First-principles data

PBEsol predicts that HgPbTe2 (P6_3mc) has a computed electronic band gap of 0.30 eV. optB86b-vdW predicts that Sn2Te3 (R-3m) has a computed electronic band gap of 0.00 eV. HSE06 gives K4Ca4AsP3 (Pmm2) a computed electronic band gap of 2.29 eV. r2SCAN gives YFe2C2 (I4/mmm) a computed electronic band gap of 0.00 eV. r2SCAN gives CuGaTeS (Cc) (+1% biaxial strain in the (001) plane) a computed electronic band gap of 0.87 eV. RS-DDH predicts that C4H3N3 (Pc) (6 GPa) has a computed electronic band gap of 6.33 eV. r2SCAN gives HfAl2F8 (C2/m) ((010) in-plane biaxial strain of -2%) a computed electronic band gap of 2.87 eV. HSE06 gives HfSn3S7Se (R3m) (biaxially strained by -2.4% in the (0001) plane, cell otherwise fixed) a computed electronic band gap of 1.38 eV. BEEF-vdW gives CuOF (C2/m) a computed electronic band gap of 0.00 eV. PBEsol predicts that RbSc5Te8 (C2/m) (+2% uniaxial strain along [100], other dimensions held) has a computed electronic band gap of 0.15 eV. PBEsol+D3 gives Na6CdSn2 (C2/m) a computed electronic band gap of 0.00 eV. HSE06 gives MgZnLa2In2 (Cmme) a computed electronic band gap of 0.00 eV. r2SCAN+D3(BJ) gives C16H22O8 (P-1) (3 GPa) a computed electronic band gap of 2.80 eV. MS1 gives KNaSr2Cl6 (R3) (+2.25% uniaxial strain along [11-20]) a computed electronic band gap of 6.15 eV. HSE06 predicts that NbMo3Se2Te6 (P3m1) has a computed electronic band gap of 0.00 eV. HISS gives ScMn2Al4 (I4/mmm) (on the lattice of ScMn2Ga4) a computed electronic band gap of 0.00 eV.